{"formula": "rhombohedral BaCaIr3Rh", "sg": "R-3m", "xc": "BLYP", "DOS near EF (about ±0.4 eV) [states/eV per atom]": 1.096}
{"formula": "monoclinic FeGaO4", "sg": "P2_1/c", "case": "lattice parameters set to RuGaO4 values", "xc": "HSE", "largest on-site spin moment [μ_B]": 3.092}
{"formula": "VZnCd2Pb3", "sg": "C2/m", "xc": "GGA-PBEsol", "remark": "not the ground state", "density [g/cm3]": 9.441, "average nearest-neighbor distance ⟨dNN⟩ [Å]": 3.045, "lattice parameter a [Å]": 10.27, "b-axis lattice constant [Å]": 6.546, "lattice constant c [Å]": 6.095, "cell angle beta (conventional cell) [°]": 124.3}
{"formula": "CoPt2Ni5", "sg": "I4/mmm", "case": "+0.75% uniaxial strain along [001]", "xc": "GGA-PBEsol", "mean transverse strain ε_trans [%]": -0.276}
{"formula": "tetragonal Nb2Fe2In", "sg": "P4/mbm", "xc": "AM05", "DOS near EF (about ±0.2 eV) [states/eV per atom]": 0.864}
{"formula": "Rh3Zn2Sb", "sg": "P-3m1", "case": "-2.4% uniaxial strain along [11-20]", "xc": "LAK", "DOS near EF (about ±0.2 eV) [states/eV per atom]": 0.349}
{"formula": "monoclinic YCoIn", "sg": "C2/m", "xc": "PET-OMat-S (machine-learned potential)", "bulk modulus B0 [GPa]": 73}
{"formula": "C8H5ClN4", "sg": "P-1", "case": "at 3 GPa", "xc": "HSE06+D3(BJ)", "remark": "doubtful: the cell isn't fully relaxed", "calculated smallest valence-to-conduction band gap at the same k-point [eV]": 3.636, "hole effective mass (harmonic mean over directions) [m0]": 1.236}
{"formula": "tetragonal HfTaO4", "sg": "P4/nmm", "xc": "SevenNet-0 (machine-learned potential)", "minimum optical phonon frequency ω_min at the Γ point (imaginary modes negative) [cm^-1]": -150.9}
{"formula": "rhombohedral Ca2Ir3Pb", "sg": "R-3m", "xc": "rMS-RPBEl", "ΔHf [eV/atom]": -0.16}
{"formula": "orthorhombic Fe5PdNi6", "sg": "Cmmm", "case": "-4.5% strain applied along the [100] axis", "xc": "MACE-MPA-0 (machine-learned potential)", "energy relative to the unstrained structure [meV atom⁻¹]": 8.528, "stress along the uniaxial loading direction (positive for tension) [GPa]": -4.630}
{"formula": "IrNi2AgO6", "sg": "R3", "xc": "LDA+U", "DOS near EF (about ±0.2 eV) [states/eV per atom]": 0.542, "spin polarisation of the electronic states near the Fermi level [%]": 4.91, "largest on-site spin moment [μ_B]": 1.674}